First-principles data

PBEsol+DMFT predicts that AgFeSnSe4 (space group Imma) has a largest local d moment surviving at long times in the paramagnet of 0.968 Bohr magnetons, a largest instantaneous d-electron local moment of 1.778 Bohr magnetons and a quasiparticle mass enhancement of 1.924.

PBEsol+DMFT gives KLiVF6 (space group P312) a largest local d moment surviving at long times in the paramagnet of 0.978 Bohr magnetons and a largest instantaneous d-electron local moment of 1.384 Bohr magnetons.

PBEsol+DMFT predicts that Ti2NiZn5 (space group I4/mmm) (ε_biax = -1% in the (110) plane) has a largest local d moment surviving at long times in the paramagnet of 0.418 Bohr magnetons, a largest instantaneous d-electron local moment of 1.759 Bohr magnetons and a quasiparticle mass enhancement of 1.386.

PBEsol+DMFT predicts that Sc3Ti3FeBiSb (space group P-62m) has a largest local d moment surviving at long times in the paramagnet of 0.655 Bohr magnetons, a largest instantaneous d-electron local moment of 1.916 Bohr magnetons and a quasiparticle mass enhancement of 1.269.

PBEsol+DMFT predicts that HfPtVS6 (space group P312) has a largest local d moment surviving at long times in the paramagnet of 1.101 Bohr magnetons, a largest instantaneous d-electron local moment of 1.940 Bohr magnetons and a quasiparticle mass enhancement of 2.021.

PBEsol+DMFT predicts that V2InO6 (space group C2/m) (+2.25% biaxial strain parallel to (001), zero out-of-plane strain) has a largest local d moment surviving at long times in the paramagnet of 0.455 Bohr magnetons, a largest instantaneous d-electron local moment of 1.496 Bohr magnetons and a quasiparticle mass enhancement of 1.728.

PBEsol+DMFT predicts that VCo4Ga3 (space group I4/mmm) has a largest local d moment surviving at long times in the paramagnet of 0.380 Bohr magnetons, a largest instantaneous d-electron local moment of 1.783 Bohr magnetons and a quasiparticle mass enhancement of 1.692.

PBEsol+DMFT gives Al4Co5 (space group I4/mmm) a largest local d moment surviving at long times in the paramagnet of 0.638 Bohr magnetons, a largest instantaneous d-electron local moment of 1.514 Bohr magnetons and a quasiparticle mass enhancement of 2.221.

PBEsol+DMFT predicts that TaNb2WC4 (space group R3m) (ordered, space group R3m, 20% unlike pairs) has a largest local d moment surviving at long times in the paramagnet of 0.086 Bohr magnetons, a largest instantaneous d-electron local moment of 1.658 Bohr magnetons and a quasiparticle mass enhancement of 1.030.

PBEsol+DMFT gives Pd4Co5Ni (space group P-6m2) a largest local d moment surviving at long times in the paramagnet of 1.474 Bohr magnetons, a largest instantaneous d-electron local moment of 1.846 Bohr magnetons and a quasiparticle mass enhancement of 3.167.

PBEsol+DMFT gives 3R-MoS2 (space group R3m) (+4.5% shear strain between [1-100] and [0001]) a largest local d moment surviving at long times in the paramagnet of 0.000 Bohr magnetons and a largest instantaneous d-electron local moment of 1.719 Bohr magnetons.

PBEsol+DMFT gives Fe5Ga2Si (space group I4/mmm) a largest local d moment surviving at long times in the paramagnet of 2.116 Bohr magnetons and a largest instantaneous d-electron local moment of 2.461 Bohr magnetons.